optB88-vdW on rev-vdW-DF2 geometries run on unmodified copper (111), ordered monolayer of the amine C6H7N (R-NH2 → RNH2*, R = phenyl), coverage 3.64 molecules nm⁻², 1 per surface cell (remark: this kind of calculation missed its lab check; such changes were mostly too negative; noisy by about 0.05 eV) finished: ΔΦ = -1.72 eV